Relaxed structures from a DFT study of an ordered monolayer of the alkene C14H12 (Ge-H* + R-CH=CH2 → Ge-CH2CH2R*, R = biphenyl-4-yl) on Ge(100)-(2×1), with one H on each dimer atom; 3.13 molecules per nm², 2 per cell

They can include metastable forms, forms that only their symmetry keeps from distorting, and reference structures, such as a clean host or a free molecule. Many lattices were held, and may come from another functional. Learned potentials proposed many of the starting structures, and made any amorphous part.

A slab (28 C, 28 Ge and 36 H atoms), relaxed in rev-vdW-DF2 with the first 16 atoms held:
92
Lattice="5.6567 -5.6567 0 5.6567 5.6567 0 0 0 42" pbc="T T F"
H 4.811 -3.675 1
H 6.503 -1.982 1
H 1.98 -0.848 1.007
H 7.639 -0.846 1
H 3.677 0.848 1.007
H 9.331 0.846 1
H 4.808 1.98 1.007
H 6.505 3.677 1.007
Ge 5.657 -2.828 1.937
Ge 2.828 0 1.937
Ge 8.485 0 1.937
Ge 5.657 2.828 1.937
Ge 4.243 -1.414 3.352
Ge 1.414 1.414 3.352
Ge 7.071 1.414 3.352
Ge 4.243 4.243 3.352
Ge 5.636 -5.631 4.8
Ge 2.852 -2.852 4.796
Ge 8.46 -2.81 4.805
Ge 5.678 -0.019 4.8
Ge 1.417 -1.415 6.161
Ge 4.237 1.405 6.175
Ge 4.247 -4.235 6.33
Ge 7.065 -1.413 6.333
Ge 2.843 -0.033 7.581
Ge 5.645 2.845 7.559
Ge 5.657 -2.827 7.843
Ge 8.483 0.009 7.819
Ge 1.535 1.34 9.138
Ge 6.985 1.518 9.13
Ge 4.149 -1.358 9.213
Ge 4.329 4.181 9.161
Ge 0.546 -0.502 10.455
Ge 5.145 0.544 10.455
Ge 3.356 2.336 10.485
Ge 7.925 3.325 10.525
H 7.318 -2.034 11.749
H 0.155 -0.083 11.91
H 5.627 0.135 11.882
C 8.134 -2.657 12.158
H 9.071 1.799 12.154
C 8.353 2.616 12.347
H 7.659 -3.528 12.635
H 9.529 -1.064 12.645
H 3.946 -1.317 12.796
H 7.436 2.153 12.753
H 5.556 -3.428 12.996
C 8.94 -1.844 13.164
C 3.287 -2.022 13.338
H 3.75 1.063 13.303
H 2.477 -1.424 13.79
H 8.228 -1.278 13.8
C 4.311 1.639 14.043
C 5.271 -3.389 14.051
C 4.195 3.032 14.085
C 4.105 -2.699 14.416
H 1.29 1.069 14.677
H 5.142 -0.144 14.917
C 6.056 -4.037 14.998
C 5.115 0.949 14.954
C 4.925 3.717 15.071
H 4.851 4.808 15.132
H 7.077 -0.79 15.676
C 3.755 -2.678 15.771
C 5.826 1.629 15.955
C 5.719 3.034 15.987
H 2.864 -2.131 16.089
H 2.751 1.246 16.345
C 5.7 -4.031 16.36
C 4.537 -3.332 16.725
C 7.172 -0.37 16.681
H 6.261 3.607 16.744
C 6.607 0.886 16.97
C 2.254 0.768 17.194
C 6.518 -4.76 17.355
H 8.29 -2.065 17.408
C 7.859 -1.093 17.656
H 4.24 -3.284 17.777
H 4.101 -0.031 17.97
C 3.021 0.052 18.114
C 6.767 1.399 18.27
C 5.92 -5.368 18.473
H 6.323 2.363 18.529
H 10.493 0.347 18.601
C 7.996 -0.575 18.947
C 2.411 -0.55 19.218
C 7.452 0.677 19.247
C 1.03 -0.426 19.394
H 8.522 -1.149 19.714
H 3.012 -1.112 19.937
H 7.55 1.09 20.254
H 6.199 4.759 20.251

A slab (28 C, 28 Ge and 36 H atoms), relaxed in rev-vdW-DF2 with the first 16 atoms held:
92
Lattice="8.4851 -2.8284 0 5.6567 5.6567 0 0 0 42" pbc="T T F"
H 6.503 -1.982 1
H 7.639 -0.846 1
H 3.677 0.848 1.007
H 9.331 0.846 1
H 4.808 1.98 1.007
H 10.467 1.982 1
H 6.505 3.677 1.007
H 7.637 4.808 1.007
Ge 2.828 0 1.937
Ge 8.485 0 1.937
Ge 5.657 2.828 1.937
Ge 11.313 2.828 1.937
Ge 4.243 -1.414 3.352
Ge 1.414 1.414 3.352
Ge 7.071 1.414 3.352
Ge 4.243 4.243 3.352
Ge 8.464 -2.808 4.783
Ge 5.677 -0.02 4.784
Ge 11.293 0.02 4.783
Ge 8.505 2.808 4.784
Ge 4.245 1.417 6.141
Ge 7.073 4.246 6.14
Ge 7.071 -1.415 6.296
Ge 9.899 1.413 6.296
Ge 2.831 0.002 7.53
Ge 5.66 2.831 7.531
Ge 8.492 -0.009 7.776
Ge 11.32 2.82 7.776
Ge 4.157 -1.361 9.097
Ge 1.487 1.331 9.11
Ge 6.986 1.468 9.097
Ge 4.316 4.16 9.111
Ge 5.1 0.521 10.358
Ge 3.348 2.302 10.406
Ge 7.928 3.349 10.359
Ge 6.177 5.13 10.408
H 8.534 -0.716 11.659
H 11.358 2.111 11.657
H 5.443 0.181 11.837
H 8.272 3.01 11.837
H 6.999 -1.519 11.938
H 9.825 1.306 11.938
C 0.226 0.052 12.302
C 3.054 2.88 12.3
C 8.023 -1.416 12.351
C 10.849 1.41 12.35
H 1.228 0.081 12.767
H 7.386 1.152 12.811
H 2.471 2.102 12.821
H 4.056 2.91 12.765
H 10.217 3.979 12.813
H 5.299 4.932 12.824
C 7.923 -0.74 13.704
C 7.539 0.609 13.748
C 10.75 2.085 13.703
C 10.369 3.435 13.75
H 8.446 -2.448 14.93
C 8.16 -1.392 14.919
H 11.269 0.374 14.926
C 10.986 1.431 14.917
H 4.282 -0.493 14.956
C 7.368 1.276 14.954
H 7.105 2.339 14.951
C 10.2 4.101 14.957
C 8 -0.721 16.134
C 10.828 2.1 16.133
C 7.587 0.62 16.178
C 10.419 3.442 16.18
H 2.833 -0.405 16.79
H 5.655 2.429 16.783
H 8.162 -1.263 17.07
H 10.99 1.556 17.068
C 4.578 -1.496 17.458
C 7.401 1.341 17.455
C 3.54 -0.559 17.609
C 6.362 2.278 17.604
H 9.092 0.423 18.442
H 11.926 3.239 18.441
C 5.443 -1.708 18.545
C 8.265 1.132 18.543
C 3.382 0.147 18.8
C 6.203 2.988 18.792
H 2.561 0.864 18.899
H 5.382 3.705 18.887
C 5.289 -0.997 19.734
C 8.109 1.847 19.73
C 4.259 -0.063 19.866
C 7.079 2.78 19.859
H 5.989 -1.158 20.557
H 8.808 1.688 20.554
H 4.145 0.502 20.794
H 6.965 3.348 20.785

A slab (28 C, 28 Ge and 36 H atoms), relaxed in rev-vdW-DF2 with the first 16 atoms held:
92
Lattice="5.6567 -5.6567 0 5.6567 5.6567 0 0 0 42" pbc="T T F"
H 4.811 -3.675 1
H 6.503 -1.982 1
H 1.98 -0.848 1.007
H 7.639 -0.846 1
H 3.677 0.848 1.007
H 9.331 0.846 1
H 4.808 1.98 1.007
H 6.505 3.677 1.007
Ge 5.657 -2.828 1.937
Ge 2.828 0 1.937
Ge 8.485 0 1.937
Ge 5.657 2.828 1.937
Ge 4.243 -1.414 3.352
Ge 1.414 1.414 3.352
Ge 7.071 1.414 3.352
Ge 4.243 4.243 3.352
Ge 5.637 -5.633 4.8
Ge 8.461 -2.807 4.797
Ge 5.681 -0.021 4.802
Ge 8.506 2.804 4.801
Ge 1.418 -1.411 6.169
Ge 4.244 1.421 6.165
Ge 4.243 -4.242 6.332
Ge 7.069 -1.422 6.331
Ge 2.849 -0.01 7.568
Ge 5.642 2.848 7.572
Ge 5.661 -2.838 7.839
Ge 8.485 -0.005 7.827
Ge 1.49 1.288 9.148
Ge 6.967 1.49 9.133
Ge 4.185 -1.316 9.178
Ge 4.316 4.164 9.19
Ge 7.961 3.337 10.438
Ge 5.149 0.543 10.513
Ge 3.33 2.282 10.465
Ge 6.165 5.134 10.528
H 5.018 -4.425 11.803
H 2.897 2.663 11.918
H 8.418 2.852 11.854
H 6.395 -0.912 12.139
C 5.551 -5.295 12.227
C 5.818 0.013 12.318
H 9.607 -1.059 12.663
H 0.792 0.753 12.734
H 6.535 0.784 12.651
H 3.885 -0.773 12.97
H 7.026 3.92 13.139
C 10.281 -0.373 13.211
C 4.747 -0.231 13.399
H 4.908 -2.927 13.548
H 9.606 0.369 13.68
H 4.371 0.737 13.776
C 6.55 3.887 14.121
C 5.321 4.528 14.321
C 5.405 -2.446 14.397
C 5.349 -1.05 14.515
H 8.128 2.682 14.938
C 7.184 3.192 15.149
H 6.08 -4.313 15.236
C 6.079 -3.224 15.334
C 5.972 -0.457 15.619
C 4.754 4.457 15.603
H 5.939 0.63 15.736
H 9.459 -0.696 15.801
H 2.441 0.716 15.958
C 6.73 -2.629 16.431
C 6.623 3.123 16.437
C 6.653 -1.231 16.561
C 5.392 3.776 16.639
H 3.643 -3.07 16.711
C 2.443 1.006 17.013
C 7.458 -3.463 17.413
H 7.152 -0.733 17.396
C 8.687 2.158 17.509
C 7.295 2.373 17.523
H 3.594 -0.718 17.606
H 4.931 3.777 17.63
C 3.098 0.196 17.94
H 4.74 -4.391 18.472
C 9.314 1.415 18.51
C 6.556 1.822 18.586
H 5.47 1.934 18.609
C 7.514 -3.105 18.772
H 7.01 -2.195 19.109
C 3.13 0.557 19.289
C 8.564 0.876 19.559
C 7.183 1.087 19.592
C 2.513 1.742 19.7
H 3.634 -0.085 20.016
H 9.054 0.295 20.344
H 6.582 0.664 20.401
H 2.531 2.032 20.753
